Computed values

DFT-HSE06 gives CuGaSeTe [I2₁2₁2₁] a maximum phonon frequency at Γ (simulation cell) of 226.5 1/cm. DFT-PBEsol predicts that SrSn₂S₃ [C2/m] has a maximum phonon frequency at Γ (simulation cell) of 245.9 1/cm. SevenNet-l3i5 (machine-learned potential) gives TiNbCo2NiAl [C2/m] a maximum phonon frequency at Γ (simulation cell) of 376.1 1/cm. r²SCAN+D3(BJ) predicts that HfOI₂ [Cm] has a maximum phonon frequency at Γ (simulation cell) of 465.6 1/cm. DFT-r2SCAN predicts that LaGaOSe₂ [Pbcm] has a maximum phonon frequency at Γ (simulation cell) of 666.9 1/cm. DFT-HSE06 predicts that Mg2PbSeS2 [C2/m] has a maximum phonon frequency at Γ (simulation cell) of 332.3 1/cm and an alloy formation enthalpy from the P3̄m1 parent compounds Mg₂PbS₃ and Mg₂PbSe₃ of 6.065 meV atom⁻¹. MACE-MPA-0 (machine-learned potential) gives Zr₂InC [Cm] a maximum phonon frequency at Γ (simulation cell) of 528.3 1/cm. DFT-PBEsol predicts that B3 beryllium selenide has a maximum phonon frequency at Γ (simulation cell) of 610.2 1/cm. DFT-HSE06 gives NiSnGe [F4̄3m] a maximum phonon frequency at Γ (simulation cell) of 209.9 1/cm and an alloy formation enthalpy from the Fm3̄m parent compounds NiSn₂ and NiGe₂ of 34.01 meV atom⁻¹. DFT-r2SCAN gives In₆P₄SbAs [Cm] a maximum phonon frequency at Γ (simulation cell) of 321.4 1/cm and an alloy formation enthalpy from the Cm parent compounds In₃P₂As and In₃P₂Sb of 2.830 meV atom⁻¹. DFT-HSE06 predicts that Ca₄SnPbTe₆ [C2/m] has a maximum phonon frequency at Γ (simulation cell) of 191.9 1/cm and an alloy formation enthalpy from the Immm parent compounds Ca₂SnTe₃ and Ca₂PbTe₃ of 0.148 meV atom⁻¹. DFT-r2SCAN predicts that strontium disulfide (SrS₂) [C2/c] has a maximum phonon frequency at Γ (simulation cell) of 461.7 1/cm.